{"formula": "Cd0.375Mg0.625GeAs2", "sg": "I-42d", "case": "random alloy", "xc": "r2SCAN+rVV10", "average nearest-neighbor distance d(Cd–As) [Å]": 2.64, "average nearest-neighbor distance d(Mg–As) [Å]": 2.60}
{"formula": "SrxCa1−xV3O7 (x = 0.125)", "sg": "Pnma", "case": "randomly substituted solid solution", "xc": "r2SCAN+U", "average nearest-neighbor distance d(Sr–O) [Å]": 2.52, "average nearest-neighbor distance d(Ca–O) [Å]": 2.41}
{"formula": "CuAlTe0.75Se1.25", "sg": "I-42d", "case": "random alloy", "xc": "r2SCAN+rVV10", "average nearest-neighbor distance d(Cu–Te) [Å]": 2.55, "average nearest-neighbor distance d(Cu–Se) [Å]": 2.43, "average nearest-neighbor distance d(Al–Te) [Å]": 2.60, "average nearest-neighbor distance d(Al–Se) [Å]": 2.42}
{"formula": "YxIn1−xTaO4 (x = 0.5)", "sg": "P2/c", "case": "randomly substituted solid solution", "xc": "r²SCAN", "average nearest-neighbor distance d(Y–O) [Å]": 2.27, "average nearest-neighbor distance d(In–O) [Å]": 2.19}
{"formula": "(VxNb1−x)2B3 (x = 0.75)", "sg": "Cmcm", "case": "randomly substituted solid solution", "xc": "r²SCAN", "average nearest-neighbor distance d(V–B) [Å]": 2.31, "average nearest-neighbor distance d(Nb–B) [Å]": 2.36}
{"formula": "MgxZn1−xWO4 (x = 0.25)", "sg": "P2/c", "case": "randomly substituted solid solution", "xc": "r²SCAN", "average nearest-neighbor distance d(Mg–O) [Å]": 2.09, "average nearest-neighbor distance d(Zn–O) [Å]": 2.10}
{"formula": "ZnxCd1−xTiO3 (x = 0.5)", "sg": "R-3", "case": "randomly substituted solid solution", "xc": "r²SCAN", "average nearest-neighbor distance d(Zn–O) [Å]": 2.17, "average nearest-neighbor distance d(Cd–O) [Å]": 2.29}
{"formula": "CrxRu1−xO2 (x = 0.75)", "sg": "P42/mnm", "case": "randomly substituted solid solution", "xc": "r2SCAN+U", "average nearest-neighbor distance d(Cr–O) [Å]": 1.93, "average nearest-neighbor distance d(Ru–O) [Å]": 1.93}
{"formula": "TaxW1−xSe2 (x = 0.25)", "sg": "P63/mmc", "case": "randomly substituted solid solution", "xc": "r2SCAN+rVV10", "average nearest-neighbor distance d(Ta–Se) [Å]": 2.57, "average nearest-neighbor distance d(W–Se) [Å]": 2.54}
{"formula": "CoxZn1−xPt (x = 0.25)", "sg": "P4/mmm", "case": "randomly substituted solid solution", "xc": "r²SCAN", "mean nearest-neighbour Co–Co distance [Å]": 2.71, "average nearest-neighbor distance d(Co–Zn) [Å]": 2.82, "average nearest-neighbor distance d(Co–Pt) [Å]": 2.66, "mean nearest-neighbour Zn–Zn distance [Å]": 2.85, "average nearest-neighbor distance d(Zn–Pt) [Å]": 2.66}
{"formula": "Pt3In0.5Zn0.5", "sg": "Pm-3m", "case": "random alloy", "xc": "r²SCAN", "average nearest-neighbor distance d(Pt–In) [Å]": 2.82, "average nearest-neighbor distance d(Pt–Zn) [Å]": 2.77}
{"formula": "Zn(AlxGa1−x)2O4 (x = 0.75)", "sg": "Fd-3m", "case": "randomly substituted solid solution", "xc": "r²SCAN", "average nearest-neighbor distance d(Al–O) [Å]": 1.92, "average nearest-neighbor distance d(Ga–O) [Å]": 1.98}